Relaxed structures from a DFT study of Ag substituting for Al at the Σ5 (310)[001] symmetric tilt grain boundary in CsCl-type RhAl

They can include metastable forms and reference structures, such as a clean host or a free molecule. Learned potentials proposed many of the starting structures, and made any amorphous part.

A periodic cell (AgAl77Rh78), relaxed in r2SCAN with the first 24 atoms held:
156
Lattice="8.9356 0 0 0 9.419 0 0 0 25.4271" pbc="T T T"
Rh 0 4.357 0
Rh 2.979 4.357 0
Rh 5.957 4.357 0
Al 1.489 8.92 0
Al 4.468 8.92 0
Al 7.446 8.92 0
Rh 0 1.324 1.293
Rh 2.979 1.324 1.293
Rh 5.957 1.324 1.293
Al 1.489 6.071 1.302
Al 4.468 6.071 1.302
Al 7.446 6.071 1.302
Al 1.489 3.238 1.938
Al 4.468 3.238 1.938
Al 7.446 3.238 1.938
Al 1.489 3.238 23.49
Al 4.468 3.238 23.49
Al 7.446 3.238 23.49
Rh 0 1.324 24.134
Rh 2.979 1.324 24.134
Rh 5.957 1.324 24.134
Al 1.489 6.071 24.125
Al 4.468 6.071 24.125
Al 7.446 6.071 24.125
Rh 0 7.959 2.076
Rh 2.979 7.959 2.076
Rh 5.957 7.959 2.076
Al 1.489 0.441 3.055
Al 4.468 0.441 3.056
Al 7.446 0.441 3.056
Rh 2.978 5.098 3.055
Rh 5.957 5.097 3.058
Rh 8.935 5.098 3.055
Rh 2.978 2.342 4.016
Rh 5.957 2.343 4.021
Rh 8.935 2.342 4.016
Al 4.469 7.05 3.97
Al 7.444 7.05 3.97
Al 1.489 7.05 3.968
Al 1.488 4.19 4.947
Rh 2.978 8.922 4.949
Rh 8.934 8.923 4.949
Al 4.465 4.191 4.952
Al 7.447 4.191 4.952
Rh 5.956 8.923 4.952
Al 1.488 1.402 5.875
Al 4.465 1.403 5.875
Al 7.447 1.403 5.875
Rh 2.978 6.097 5.853
Rh 5.956 6.096 5.862
Rh 8.934 6.097 5.853
Rh 0.002 3.279 6.841
Rh 2.974 3.279 6.841
Al 1.488 7.984 6.835
Al 4.464 7.982 6.838
Al 7.447 7.982 6.838
Rh 5.956 3.286 6.855
Rh 0 0.461 7.746
Rh 2.976 0.461 7.745
Rh 5.955 0.46 7.753
Al 1.488 5.191 7.755
Al 4.461 5.185 7.771
Al 7.45 5.185 7.771
Al 4.466 2.335 8.744
Al 7.444 2.335 8.744
Rh 0.001 7.047 8.684
Rh 2.974 7.047 8.684
Rh 5.955 7.041 8.69
Al 1.487 2.337 8.789
Rh 2.991 4.293 9.607
Rh 8.919 4.293 9.607
Rh 5.955 4.284 9.667
Al 1.487 8.928 9.659
Al 4.47 8.934 9.656
Al 7.439 8.934 9.656
Rh 3.033 1.349 10.596
Rh 8.877 1.349 10.597
Rh 5.955 1.433 10.644
Al 1.487 6.101 10.787
Al 4.462 6.143 10.757
Al 7.449 6.142 10.757
Al 4.423 3.343 11.405
Al 7.486 3.342 11.405
Rh 2.975 8.033 11.43
Rh 8.933 8.033 11.43
Rh 5.954 8.062 11.429
Ag 1.487 3.259 11.637
Al 1.489 0.49 12.682
Al 4.46 0.508 12.697
Al 7.455 0.508 12.697
Rh 5.957 5.078 12.711
Rh 3.03 5.231 12.814
Rh 8.884 5.232 12.815
Al 1.492 3.42 14.031
Al 4.467 3.394 14.013
Al 7.452 3.395 14.013
Rh 2.986 8.12 14
Rh 5.96 8.125 13.999
Rh 8.933 8.12 14
Al 1.491 6.217 14.69
Al 4.484 6.211 14.679
Al 7.434 6.211 14.68
Rh 0.001 1.485 14.777
Rh 2.983 1.485 14.777
Rh 5.96 1.485 14.78
Rh 0 4.329 15.792
Rh 2.982 4.33 15.792
Rh 5.959 4.333 15.78
Al 1.492 9.001 15.761
Al 4.469 9.002 15.766
Al 7.45 9.002 15.766
Al 1.491 2.375 16.677
Al 4.468 2.375 16.677
Al 7.449 2.375 16.677
Rh 0.001 7.092 16.741
Rh 2.981 7.092 16.741
Rh 5.959 7.092 16.737
Rh 0.003 0.502 17.669
Rh 2.979 0.501 17.669
Rh 5.958 0.502 17.667
Al 1.491 5.234 17.671
Al 4.471 5.234 17.669
Al 7.447 5.234 17.669
Rh 0.002 3.32 18.574
Rh 2.98 3.32 18.574
Rh 5.958 3.32 18.572
Al 1.49 8.018 18.592
Al 4.469 8.019 18.592
Al 7.448 8.019 18.592
Al 1.49 1.433 19.553
Al 4.469 1.434 19.552
Al 7.447 1.434 19.552
Rh 0 6.129 19.573
Rh 2.979 6.129 19.573
Rh 5.958 6.129 19.571
Al 1.49 4.216 20.479
Al 4.468 4.215 20.478
Al 7.447 4.215 20.478
Rh 0.001 8.948 20.474
Rh 2.979 8.948 20.474
Rh 5.958 8.949 20.473
Rh 0 2.362 21.406
Rh 2.979 2.362 21.406
Rh 5.957 2.362 21.406
Al 1.49 7.068 21.461
Al 4.468 7.068 21.461
Al 7.447 7.068 21.461
Al 1.489 0.455 22.37
Al 4.468 0.455 22.369
Al 7.446 0.455 22.37
Rh 0 5.11 22.371
Rh 2.979 5.11 22.371
Rh 5.957 5.11 22.369
Rh -0.001 7.966 23.351
Rh 2.978 7.966 23.351
Rh 5.957 7.966 23.351

A periodic cell (AgAl77Rh78), relaxed in r2SCAN with the first 24 atoms held:
156
Lattice="8.9356 0 0 0 9.419 0 0 0 25.4271" pbc="T T T"
Rh 0 4.357 0
Rh 2.979 4.357 0
Rh 5.957 4.357 0
Al 1.489 8.92 0
Al 4.468 8.92 0
Al 7.446 8.92 0
Rh 0 1.324 1.293
Rh 2.979 1.324 1.293
Rh 5.957 1.324 1.293
Al 1.489 6.071 1.302
Al 4.468 6.071 1.302
Al 7.446 6.071 1.302
Al 1.489 3.238 1.938
Al 4.468 3.238 1.938
Al 7.446 3.238 1.938
Al 1.489 3.238 23.49
Al 4.468 3.238 23.49
Al 7.446 3.238 23.49
Rh 0 1.324 24.134
Rh 2.979 1.324 24.134
Rh 5.957 1.324 24.134
Al 1.489 6.071 24.125
Al 4.468 6.071 24.125
Al 7.446 6.071 24.125
Rh 0 7.967 2.073
Rh 2.979 7.967 2.073
Rh 5.957 7.967 2.075
Al 1.489 0.454 3.058
Al 4.468 0.454 3.059
Al 7.446 0.454 3.059
Rh -0.001 5.112 3.052
Rh 2.978 5.112 3.052
Rh 5.957 5.112 3.055
Rh -0.001 2.365 4.012
Rh 2.978 2.365 4.012
Rh 5.957 2.366 4.017
Al 1.489 7.073 3.966
Al 4.467 7.074 3.967
Al 7.447 7.074 3.967
Al 1.488 4.221 4.946
Al 4.467 4.222 4.946
Al 7.446 4.222 4.946
Rh -0.001 8.951 4.952
Rh 2.977 8.951 4.952
Rh 5.956 8.953 4.957
Rh 0.001 6.132 5.847
Rh 2.976 6.132 5.847
Al 1.488 1.44 5.87
Al 4.464 1.44 5.87
Al 7.448 1.441 5.87
Rh 5.956 6.135 5.851
Rh 2.977 3.327 6.831
Rh 5.956 3.331 6.848
Rh 8.934 3.327 6.831
Al 1.488 8.022 6.846
Al 4.464 8.02 6.845
Al 7.448 8.02 6.845
Rh 2.977 0.517 7.75
Rh 5.955 0.518 7.749
Rh 8.934 0.517 7.749
Al 4.471 5.244 7.756
Al 7.44 5.245 7.756
Al 1.488 5.252 7.774
Al 1.488 2.386 8.737
Al 4.469 2.393 8.742
Al 7.442 2.393 8.742
Rh 2.998 7.11 8.679
Rh 5.955 7.094 8.694
Rh 8.913 7.111 8.68
Rh 3.013 4.301 9.595
Rh 8.899 4.301 9.595
Al 4.48 9.018 9.639
Al 7.43 9.017 9.639
Rh 5.956 4.354 9.663
Al 1.487 8.997 9.654
Rh 2.977 1.511 10.633
Rh 5.954 1.492 10.644
Rh 8.932 1.51 10.633
Al 4.43 6.203 10.805
Al 7.481 6.202 10.804
Ag 1.488 6.151 10.897
Al 1.487 3.42 11.388
Al 4.459 3.391 11.411
Al 7.451 3.391 11.412
Rh 5.954 8.112 11.415
Rh 3.024 8.234 11.431
Rh 8.885 8.234 11.432
Al 1.489 0.517 12.721
Al 4.479 0.508 12.714
Al 7.435 0.509 12.714
Rh 5.957 5.075 12.741
Rh 3.015 4.99 12.863
Rh 8.899 4.99 12.864
Al 1.491 3.285 14.024
Al 4.481 3.3 14.025
Al 7.437 3.3 14.025
Rh 0.004 8.042 14.001
Rh 2.98 8.042 14
Rh 5.96 8.053 14.001
Al 1.491 6.139 14.69
Al 4.474 6.145 14.69
Al 7.443 6.145 14.69
Rh 0 1.403 14.802
Rh 2.982 1.403 14.802
Rh 5.959 1.411 14.799
Rh 0 4.26 15.797
Rh 2.981 4.261 15.796
Rh 5.958 4.269 15.789
Al 1.492 8.925 15.768
Al 4.467 8.923 15.768
Al 7.451 8.923 15.768
Al 1.491 2.318 16.693
Al 4.469 2.319 16.693
Al 7.448 2.319 16.694
Rh 0.002 7.031 16.748
Rh 2.98 7.031 16.748
Rh 5.959 7.03 16.746
Rh 0.002 0.448 17.675
Rh 2.979 0.448 17.675
Rh 5.958 0.448 17.672
Al 1.49 5.179 17.672
Al 4.468 5.181 17.673
Al 7.449 5.181 17.673
Rh 0.001 3.276 18.58
Rh 2.98 3.277 18.58
Rh 5.958 3.276 18.579
Al 1.491 7.973 18.597
Al 4.469 7.973 18.597
Al 7.448 7.973 18.597
Al 1.49 1.395 19.557
Al 4.469 1.395 19.556
Al 7.447 1.395 19.556
Rh 0.001 6.091 19.577
Rh 2.979 6.09 19.577
Rh 5.957 6.09 19.576
Al 1.49 4.185 20.484
Al 4.468 4.185 20.483
Al 7.447 4.185 20.483
Rh 0.001 8.918 20.478
Rh 2.979 8.918 20.478
Rh 5.958 8.918 20.477
Rh 0 2.339 21.407
Rh 2.979 2.339 21.407
Rh 5.957 2.338 21.408
Al 1.49 7.046 21.463
Al 4.468 7.046 21.462
Al 7.447 7.046 21.462
Al 1.49 0.44 22.374
Al 4.468 0.44 22.374
Al 7.446 0.44 22.374
Rh 0 5.095 22.374
Rh 2.979 5.095 22.374
Rh 5.957 5.095 22.373
Rh -0.001 7.958 23.352
Rh 2.978 7.958 23.352
Rh 5.957 7.958 23.351

A periodic cell (AgAl77Rh78), relaxed in r2SCAN with the first 24 atoms held:
156
Lattice="8.9356 0 0 0 9.419 0 0 0 25.4271" pbc="T T T"
Rh 0 4.357 0
Rh 2.979 4.357 0
Rh 5.957 4.357 0
Al 1.489 8.92 0
Al 4.468 8.92 0
Al 7.446 8.92 0
Rh 0 1.324 1.293
Rh 2.979 1.324 1.293
Rh 5.957 1.324 1.293
Al 1.489 6.071 1.302
Al 4.468 6.071 1.302
Al 7.446 6.071 1.302
Al 1.489 3.238 1.938
Al 4.468 3.238 1.938
Al 7.446 3.238 1.938
Al 1.489 3.238 23.49
Al 4.468 3.238 23.49
Al 7.446 3.238 23.49
Rh 0 1.324 24.134
Rh 2.979 1.324 24.134
Rh 5.957 1.324 24.134
Al 1.489 6.071 24.125
Al 4.468 6.071 24.125
Al 7.446 6.071 24.125
Rh 2.98 7.962 2.066
Rh 5.957 7.962 2.072
Rh 8.935 7.962 2.066
Al 1.489 0.446 3.055
Al 4.467 0.447 3.056
Al 7.446 0.447 3.056
Rh -0.001 5.103 3.05
Rh 2.978 5.103 3.05
Rh 5.957 5.104 3.055
Rh 0 2.357 4.015
Rh 2.978 2.357 4.015
Rh 5.956 2.357 4.018
Al 1.489 7.062 3.964
Al 4.465 7.06 3.964
Al 7.448 7.06 3.964
Rh 0 8.931 4.933
Rh 2.977 8.931 4.933
Rh 5.956 8.935 4.946
Al 1.488 4.208 4.95
Al 4.465 4.207 4.952
Al 7.448 4.207 4.952
Rh 0.001 6.116 5.842
Rh 2.975 6.116 5.842
Rh 5.956 6.115 5.849
Al 1.488 1.423 5.864
Al 4.475 1.424 5.864
Al 7.437 1.424 5.864
Al 4.47 7.998 6.834
Al 7.442 7.998 6.835
Rh 0.001 3.317 6.852
Rh 2.975 3.317 6.852
Rh 5.956 3.309 6.856
Al 1.488 8.009 6.862
Rh 3.029 0.512 7.682
Rh 8.882 0.512 7.681
Rh 5.955 0.482 7.76
Al 1.488 5.208 7.762
Al 4.468 5.21 7.758
Al 7.443 5.21 7.758
Rh 3.016 7.013 8.677
Rh 8.896 7.013 8.678
Rh 5.955 7.065 8.692
Al 1.487 2.315 8.768
Al 4.459 2.349 8.754
Al 7.452 2.348 8.754
Ag 1.487 9.018 9.624
Rh 0 4.297 9.658
Rh 2.975 4.297 9.658
Rh 5.955 4.309 9.653
Al 4.438 8.97 9.66
Al 7.472 8.97 9.66
Rh 5.954 1.444 10.634
Rh 3.022 1.491 10.736
Rh 8.886 1.491 10.737
Al 1.487 6.201 10.759
Al 4.471 6.168 10.766
Al 7.439 6.169 10.766
Al 1.487 3.372 11.418
Al 4.478 3.36 11.417
Al 7.432 3.36 11.417
Rh 5.955 8.089 11.425
Rh 3.027 8.051 11.492
Rh 8.882 8.053 11.493
Al 1.49 0.475 12.723
Al 4.482 0.495 12.73
Al 7.432 0.495 12.731
Rh 2.979 5.071 12.732
Rh 5.956 5.054 12.729
Rh 8.933 5.071 12.732
Al 1.491 3.341 14.021
Al 4.465 3.339 14.022
Al 7.452 3.339 14.022
Rh 2.989 8.075 14.034
Rh 5.959 8.076 14.009
Rh 8.93 8.076 14.034
Al 1.49 6.168 14.671
Al 4.471 6.164 14.672
Al 7.445 6.164 14.671
Rh 0.002 1.445 14.802
Rh 2.981 1.444 14.802
Rh 5.959 1.445 14.801
Rh 0.002 4.302 15.781
Rh 2.979 4.302 15.781
Rh 5.958 4.3 15.781
Al 1.491 8.961 15.786
Al 4.475 8.96 15.782
Al 7.443 8.96 15.782
Al 1.49 2.348 16.689
Al 4.467 2.348 16.691
Al 7.449 2.348 16.691
Rh 5.959 7.055 16.745
Rh 0.002 7.056 16.753
Rh 2.979 7.056 16.753
Rh 0.001 0.473 17.678
Rh 2.98 0.474 17.678
Rh 5.958 0.474 17.678
Al 1.49 5.205 17.672
Al 4.468 5.204 17.671
Al 7.448 5.204 17.671
Rh 0.001 3.297 18.578
Rh 2.979 3.297 18.578
Rh 5.958 3.297 18.578
Al 1.49 7.992 18.6
Al 4.469 7.992 18.598
Al 7.447 7.992 18.598
Al 1.49 1.413 19.558
Al 4.468 1.413 19.559
Al 7.447 1.413 19.559
Rh 0 6.106 19.579
Rh 2.979 6.106 19.578
Rh 5.957 6.107 19.575
Al 1.49 4.199 20.483
Al 4.468 4.199 20.483
Al 7.447 4.199 20.483
Rh 0 8.931 20.478
Rh 2.979 8.931 20.478
Rh 5.958 8.931 20.477
Rh 0 2.349 21.408
Rh 2.978 2.349 21.409
Rh 5.957 2.349 21.408
Al 1.489 7.056 21.463
Al 4.468 7.056 21.462
Al 7.446 7.056 21.462
Al 1.489 0.446 22.374
Al 4.468 0.446 22.373
Al 7.446 0.446 22.373
Rh 0 5.101 22.374
Rh 2.979 5.101 22.374
Rh 5.957 5.102 22.372
Rh -0.001 7.961 23.352
Rh 2.978 7.961 23.352
Rh 5.956 7.961 23.352

A periodic cell (AgAl77Rh78), relaxed in r2SCAN with the first 24 atoms held:
156
Lattice="8.9356 0 0 0 9.419 0 0 0 25.4271" pbc="T T T"
Rh 0 4.357 0
Rh 2.979 4.357 0
Rh 5.957 4.357 0
Al 1.489 8.92 0
Al 4.468 8.92 0
Al 7.446 8.92 0
Rh 0 1.324 1.293
Rh 2.979 1.324 1.293
Rh 5.957 1.324 1.293
Al 1.489 6.071 1.302
Al 4.468 6.071 1.302
Al 7.446 6.071 1.302
Al 1.489 3.238 1.938
Al 4.468 3.238 1.938
Al 7.446 3.238 1.938
Al 1.489 3.238 23.49
Al 4.468 3.238 23.49
Al 7.446 3.238 23.49
Rh 0 1.324 24.134
Rh 2.979 1.324 24.134
Rh 5.957 1.324 24.134
Al 1.489 6.071 24.125
Al 4.468 6.071 24.125
Al 7.446 6.071 24.125
Rh -0.001 7.962 2.075
Rh 2.978 7.962 2.075
Rh 5.957 7.961 2.075
Al 1.489 0.446 3.054
Al 4.468 0.446 3.055
Al 7.446 0.446 3.055
Rh -0.001 5.103 3.055
Rh 2.978 5.103 3.054
Rh 5.957 5.103 3.056
Rh 0 2.352 4.019
Rh 2.978 2.352 4.019
Rh 5.956 2.352 4.02
Al 1.489 7.058 3.966
Al 4.467 7.058 3.967
Al 7.446 7.058 3.967
Al 1.489 4.204 4.946
Al 4.466 4.204 4.946
Al 7.446 4.204 4.946
Rh 2.978 8.933 4.947
Rh 5.956 8.933 4.95
Rh 8.934 8.933 4.947
Al 1.488 1.414 5.871
Al 4.466 1.415 5.872
Al 7.446 1.415 5.872
Rh -0.001 6.11 5.853
Rh 2.977 6.11 5.853
Rh 5.956 6.11 5.856
Rh 2.977 3.305 6.849
Rh 8.935 3.305 6.849
Al 1.488 7.997 6.835
Al 4.465 7.995 6.834
Al 7.447 7.995 6.834
Rh 5.956 3.306 6.85
Rh 0 0.471 7.74
Rh 2.977 0.471 7.739
Rh 5.956 0.475 7.747
Al 1.488 5.21 7.764
Al 4.463 5.21 7.766
Al 7.449 5.211 7.766
Al 1.488 2.356 8.728
Al 4.477 2.36 8.727
Al 7.434 2.36 8.727
Rh 0.001 7.061 8.686
Rh 2.974 7.062 8.685
Rh 5.956 7.06 8.689
Al 4.471 8.955 9.649
Al 7.439 8.955 9.649
Rh 0.002 4.315 9.658
Rh 2.973 4.315 9.658
Rh 5.956 4.315 9.659
Al 1.488 8.966 9.678
Rh 3.028 1.453 10.543
Rh 8.882 1.453 10.543
Rh 5.955 1.45 10.63
Al 1.488 6.173 10.787
Al 4.459 6.177 10.777
Al 7.452 6.177 10.777
Al 1.488 3.295 11.412
Al 4.464 3.337 11.409
Al 7.446 3.337 11.409
Rh 2.998 8.074 11.43
Rh 5.955 8.093 11.428
Rh 8.912 8.075 11.43
Al 4.447 0.507 12.715
Al 7.468 0.507 12.715
Ag 1.488 0.745 12.714
Rh 0.001 5.038 12.716
Rh 2.976 5.039 12.716
Rh 5.956 5.064 12.716
Al 1.491 3.295 14.018
Al 4.468 3.337 14.021
Al 7.45 3.337 14.021
Rh 3.003 8.072 13.996
Rh 5.96 8.092 13.998
Rh 8.916 8.072 13.996
Al 1.49 6.172 14.644
Al 4.462 6.177 14.653
Al 7.455 6.177 14.653
Rh 5.959 1.448 14.799
Rh 3.032 1.452 14.885
Rh 8.886 1.452 14.886
Al 1.491 8.963 15.749
Rh 0.005 4.313 15.771
Rh 2.976 4.313 15.771
Rh 5.958 4.314 15.77
Al 4.475 8.952 15.779
Al 7.443 8.952 15.779
Al 1.49 2.356 16.701
Al 4.479 2.359 16.701
Al 7.437 2.359 16.701
Rh 0.005 7.061 16.743
Rh 2.977 7.061 16.743
Rh 5.959 7.06 16.739
Rh 0.002 0.471 17.689
Rh 2.979 0.471 17.688
Rh 5.958 0.475 17.681
Al 1.49 5.21 17.664
Al 4.465 5.21 17.662
Al 7.451 5.21 17.662
Rh 0.001 3.305 18.579
Rh 2.979 3.305 18.579
Rh 5.958 3.305 18.578
Al 1.49 7.997 18.592
Al 4.467 7.994 18.593
Al 7.449 7.994 18.593
Al 1.49 1.414 19.557
Al 4.467 1.415 19.556
Al 7.448 1.415 19.557
Rh 0.001 6.11 19.576
Rh 2.978 6.11 19.576
Rh 5.957 6.11 19.572
Al 1.49 4.203 20.482
Al 4.468 4.204 20.482
Al 7.447 4.204 20.482
Rh 0 8.932 20.481
Rh 2.979 8.932 20.48
Rh 5.957 8.932 20.478
Rh 0 2.352 21.409
Rh 2.978 2.352 21.409
Rh 5.957 2.352 21.407
Al 1.489 7.058 21.462
Al 4.468 7.058 21.461
Al 7.446 7.058 21.461
Al 1.489 0.446 22.372
Al 4.468 0.447 22.372
Al 7.446 0.447 22.372
Rh 0 5.103 22.373
Rh 2.979 5.103 22.373
Rh 5.957 5.104 22.372
Rh -0.001 7.962 23.352
Rh 2.978 7.962 23.352
Rh 5.957 7.961 23.352

A slab (AgAl77Rh78), relaxed in r2SCAN with the first 24 atoms held:
156
Lattice="8.9356 0 0 0 9.419 0 0 0 38.47" pbc="T T F"
Al 1.491 3.22 15.878
Al 4.47 3.22 15.878
Al 7.448 3.22 15.878
Rh 0.002 1.298 16.538
Rh 2.98 1.298 16.538
Rh 5.959 1.298 16.538
Al 1.491 6.065 16.52
Al 4.47 6.065 16.52
Al 7.448 6.065 16.52
Rh 0.002 4.334 17.822
Rh 2.98 4.334 17.822
Rh 5.959 4.334 17.822
Al 1.491 8.882 17.813
Al 4.47 8.882 17.813
Al 7.448 8.882 17.813
Rh 0.002 1.294 19.109
Rh 2.98 1.294 19.109
Rh 5.959 1.294 19.109
Al 1.491 6.041 19.126
Al 4.47 6.041 19.126
Al 7.448 6.041 19.126
Al 1.491 3.213 19.758
Al 4.47 3.213 19.758
Al 7.448 3.213 19.758
Ag 1.491 3.315 6.075
Al 4.394 3.188 6.502
Al 7.523 3.188 6.503
Rh 5.958 1.394 7.326
Rh 0.003 1.338 7.37
Rh 2.977 1.339 7.369
Al 4.466 8.918 8.133
Al 7.45 8.917 8.133
Rh 0 4.24 8.245
Rh 2.982 4.24 8.245
Rh 5.958 4.23 8.173
Al 1.491 8.892 8.168
Al 1.491 2.386 9.075
Al 4.465 2.374 9.111
Al 7.452 2.374 9.111
Rh 2.983 7.109 9.141
Rh 5.958 7.117 9.128
Rh 8.934 7.108 9.141
Al 1.491 5.223 10.001
Al 4.471 5.214 9.965
Al 7.446 5.214 9.964
Rh 0.002 0.481 10.108
Rh 2.979 0.481 10.107
Rh 5.958 0.487 10.092
Al 4.471 7.982 10.948
Al 7.446 7.982 10.948
Rh 0.004 3.304 11.019
Rh 2.979 3.304 11.019
Rh 5.959 3.308 11.005
Al 1.491 7.981 10.955
Al 1.491 1.416 11.943
Al 4.468 1.415 11.944
Al 7.449 1.415 11.943
Rh 0 6.097 11.978
Rh 2.982 6.097 11.978
Rh 5.959 6.094 11.968
Al 1.491 4.202 12.873
Al 4.469 4.203 12.868
Al 7.448 4.203 12.868
Rh 0 8.921 12.867
Rh 2.981 8.922 12.867
Rh 5.958 8.922 12.865
Rh 0.001 2.345 13.823
Rh 2.981 2.345 13.823
Rh 5.959 2.343 13.821
Al 1.491 7.046 13.834
Al 4.473 7.046 13.832
Al 7.445 7.045 13.832
Al 1.491 0.437 14.752
Al 4.469 0.436 14.752
Al 7.449 0.436 14.752
Rh 0.001 5.091 14.782
Rh 2.98 5.091 14.782
Rh 5.959 5.09 14.78
Rh 0.001 7.95 15.735
Rh 2.981 7.95 15.736
Rh 5.959 7.951 15.74
Rh 0.001 7.936 19.903
Rh 2.979 7.935 19.903
Rh 5.958 7.935 19.902
Al 1.49 0.422 20.875
Al 4.469 0.422 20.874
Al 7.448 0.422 20.874
Rh 0.001 5.08 20.887
Rh 2.98 5.08 20.887
Rh 5.958 5.08 20.887
Rh 0.001 2.324 21.838
Rh 2.979 2.324 21.838
Rh 5.958 2.324 21.837
Al 1.49 7.03 21.795
Al 4.469 7.029 21.795
Al 7.447 7.03 21.795
Al 1.49 4.177 22.772
Al 4.469 4.177 22.772
Al 7.447 4.177 22.772
Rh 0.001 8.911 22.782
Rh 2.979 8.911 22.782
Rh 5.958 8.911 22.781
Al 1.49 1.393 23.691
Al 4.468 1.393 23.691
Al 7.447 1.393 23.691
Rh 0.001 6.087 23.699
Rh 2.98 6.087 23.699
Rh 5.958 6.087 23.698
Al 1.49 7.98 24.65
Al 4.469 7.98 24.65
Al 7.447 7.98 24.65
Rh 0.001 3.264 24.662
Rh 2.979 3.264 24.662
Rh 5.958 3.264 24.662
Rh 0 0.462 25.596
Rh 2.979 0.462 25.596
Rh 5.957 0.462 25.596
Al 1.49 5.155 25.599
Al 4.468 5.155 25.598
Al 7.447 5.155 25.599
Rh 0 7.052 26.519
Rh 2.979 7.052 26.519
Rh 5.957 7.052 26.519
Al 1.49 2.333 26.577
Al 4.468 2.333 26.577
Al 7.447 2.333 26.577
Rh 0 4.207 27.452
Rh 2.979 4.207 27.452
Rh 5.957 4.207 27.452
Al 1.49 8.973 27.482
Al 4.468 8.973 27.481
Al 7.447 8.973 27.481
Al 1.489 6.108 28.412
Al 4.468 6.108 28.412
Al 7.446 6.108 28.412
Rh 0.001 1.452 28.513
Rh 2.979 1.452 28.513
Rh 5.958 1.452 28.513
Rh 0 8.023 29.275
Rh 2.979 8.023 29.275
Rh 5.957 8.023 29.275
Al 1.489 3.332 29.484
Al 4.468 3.332 29.484
Al 7.446 3.332 29.484
Rh -0.001 5.225 30.194
Rh 2.978 5.225 30.194
Rh 5.957 5.225 30.194
Al 1.49 0.416 30.344
Al 4.468 0.416 30.344
Al 7.447 0.416 30.344
Al 1.489 6.965 31.218
Al 4.468 6.965 31.218
Al 7.446 6.965 31.218
Rh 0 8.77 31.982
Rh 2.979 8.771 31.982
Rh 5.957 8.77 31.982
